Simulation summary

With DFT-LDA, we obtain for the I_Te defect (site 4 of 6) in Ge3Bi2Te6 [Cm, no. 8] (1 in 18) an electronic DOS in a window of about ±0.4 eV centered on the Fermi energy of 0.337 states/eV per atom.
With GGA-PBEsol, we obtain for YCo3Ga2 [P6/mmm, no. 191] an electronic DOS in a window of about ±0.4 eV centered on the Fermi energy of 1.008 states/eV per atom, a spin polarization near EF of -28.56 % and a largest atomic spin magnetic moment of 0.709 μ_B.
Calculations on Sc4HfN4 [R-3m, no. 166] with r²SCAN yield an electronic DOS in a window of about ±0.4 eV centered on the Fermi energy of 0.351 states/eV per atom.
Calculations on Sn substituting for Mg in MgRuIrGe [F-43m] (1 in 8) with DFT-LDA yield an electronic DOS in a window of about ±0.4 eV centered on the Fermi energy of 0.339 states/eV per atom.
Calculations on Mg2LaPrPt2In6 [Pmm2, no. 25] with MVS yield an electronic DOS in a window of about ±0.4 eV centered on the Fermi energy of 0.431 states/eV per atom, a spin polarization near EF of 62.58 % and a largest atomic spin magnetic moment of 2.204 μ_B.
With HSE, we obtain for the Ta_W (q = 0) defect in TaNbWMo [Cmm2, no. 35] (36-atom cell) (remark: doubtful) an electronic DOS in a window of about ±0.4 eV centered on the Fermi energy of 0.606 states/eV per atom.
With GGA-PBEsol, we obtain for the Ni_Ir defect (site 4 of 5) in MoFe3Ir12 [P4/mmm, no. 123] (4.17% Ni) (remark: not the ground state) an electronic DOS in a window of about ±0.4 eV centered on the Fermi energy of 1.087 states/eV per atom, a spin polarization near EF of 9.88 %, a total spin magnetic moment of the cell of 18.38 μ_B and a largest atomic spin magnetic moment of 2.696 μ_B.
Calculations on Mg7In2Ga2 [C2/m, no. 12] with GGA-PBEsol yield an electronic DOS in a window of about ±0.4 eV centered on the Fermi energy of 0.358 states/eV per atom.
With TPSS, we obtain for WRhPt14 [P4/mmm] an electronic DOS in a window of about ±0.4 eV centered on the Fermi energy of 1.203 states/eV per atom.
Calculations on the K_Ba defect in BaMgSnAs2 [Cc, no. 9] (1 in 6) with GGA-PBEsol yield an electronic DOS in a window of about ±0.4 eV centered on the Fermi energy of 0.145 states/eV per atom.
With HSE, we obtain for Mo substituting for W in V6WGe [Pm-3] (1 in 4) an electronic DOS in a window of about ±0.4 eV centered on the Fermi energy of 0.583 states/eV per atom.
With HSE, we obtain for the Cl_Se defect (next to 2 Sc and 4 Y) in YScSe2 [P4/mmm, no. 123] (1 in 16) an electronic DOS in a window of about ±0.4 eV centered on the Fermi energy of 0.501 states/eV per atom.
Calculations on the V_Ag (q = 0) defect in ZrNi4Ag [F-43m, no. 216] (24-atom cell) with HSE yield an electronic DOS in a window of about ±0.4 eV centered on the Fermi energy of 0.490 states/eV per atom.
With vdW-DF-cx, we obtain for Lu2PdPtSi2 [Pc, no. 7] an electronic DOS in a window of about ±0.4 eV centered on the Fermi energy of 0.570 states/eV per atom.
Calculations on the Ag_Au defect in delta-AuSn [P63/mmc, no. 194] (12.5% Ag) with AM05 yield an electronic DOS in a window of about ±0.4 eV centered on the Fermi energy of 0.374 states/eV per atom.
With r²SCAN, we obtain for the Sn_Pt (q = 0) defect (5-fold site) in Ba2Pt3AgSn4 [P-4m2, no. 115] (30-atom cell) an electronic DOS in a window of about ±0.4 eV centered on the Fermi energy of 0.467 states/eV per atom.
Calculations on the Co_Cr defect in L12 CrPd3 [Pm-3m, no. 221] (1 in 8) with r²SCAN yield an electronic DOS in a window of about ±0.4 eV centered on the Fermi energy of 1.044 states/eV per atom, a spin polarization near EF of 8.99 % and a largest atomic spin magnetic moment of 3.559 μ_B.
Calculations on Ca6PdAu5 [Cmmm, no. 65] with TM yield an electronic DOS in a window of about ±0.4 eV centered on the Fermi energy of 0.566 states/eV per atom.
With HSE12, we obtain for the V_Nb (q = 0) defect in NbW2Mo5 [I4/mmm, no. 139] (32-atom cell) an electronic DOS in a window of about ±0.4 eV centered on the Fermi energy of 0.437 states/eV per atom.
Calculations on the As_Si defect (site 3 of 3) in Ge5Si3C6 [Cm, no. 8] (1 in 9) with HSE yield an electronic DOS in a window of about ±0.4 eV centered on the Fermi energy of 0.126 states/eV per atom.
With r²SCAN, we obtain for the Cd_i (q = 0) defect in Cs2KCdF6 [C2/m, no. 12] (30-atom cell) an electronic DOS in a window of about ±0.4 eV centered on the Fermi energy of 0.370 states/eV per atom.
With GGA-PBEsol, we obtain for CoNiCr4S8 [I-4m2] (remark: doubtful) an electronic DOS in a window of about ±0.4 eV centered on the Fermi energy of 0.570 states/eV per atom, a spin polarization near EF of 58.84 % and a largest atomic spin magnetic moment of 2.385 μ_B.
Calculations on the B_i (q = 0) defect in Ti2Ni9Sb [P4/mmm, no. 123] (48-atom cell) with r2SCAN+rVV10 yield an electronic DOS in a window of about ±0.4 eV centered on the Fermi energy of 0.472 states/eV per atom.
Calculations on Sn4SeS3Te4 [Cm, no. 8] with r2SCAN+rVV10 yield an electronic DOS in a window of about ±0.4 eV centered on the Fermi energy of 0.244 states/eV per atom and a mixing energy relative to SnSTe and SnSeTe in the P21/m structure of 0.735 meV/atom.
Calculations on HfTiCu [P4/mmm] with r²SCAN yield an electronic DOS in a window of about ±0.4 eV centered on the Fermi energy of 0.642 states/eV per atom.
With rVV10, we obtain for a neutral S-on-Se antisite (site 2 of 7) in Ti2Pt2SSe7 [P3m1] (36-atom cell) an electronic DOS in a window of about ±0.4 eV centered on the Fermi energy of 0.417 states/eV per atom.
Calculations on Ge substituting for Al in CuAl2O4 [I41/amd] (1 in 8) with SOGGA11 yield an electronic DOS in a window of about ±0.4 eV centered on the Fermi energy of 0.485 states/eV per atom, a spin polarization near EF of -72.46 %, a total spin magnetic moment of the cell of 3 μ_B and a largest atomic spin magnetic moment of 0.577 μ_B.
Calculations on WCr4Al [F-43m, no. 216] with AM05 yield an electronic DOS in a window of about ±0.4 eV centered on the Fermi energy of 0.703 states/eV per atom.
With HSE, we obtain for the Ge_Ti (q = 0) defect in TiNi6Ge [P4/mmm, no. 123] (32-atom cell) an electronic DOS in a window of about ±0.4 eV centered on the Fermi energy of 0.303 states/eV per atom.
With vdW-DF-C09, we obtain for TiCoNi6 [P4/mmm, no. 123] an electronic DOS in a window of about ±0.4 eV centered on the Fermi energy of 1.152 states/eV per atom, a spin polarization near EF of -54.55 % and a largest atomic spin magnetic moment of 1.723 μ_B.
With HSE03, we obtain for HfTi5N6 [P4/mmm] an electronic DOS in a window of about ±0.4 eV centered on the Fermi energy of 0.346 states/eV per atom.
With WC, we obtain for Ba4Mg4Al3Ga [I4mm, no. 107] an electronic DOS in a window of about ±0.4 eV centered on the Fermi energy of 0.737 states/eV per atom.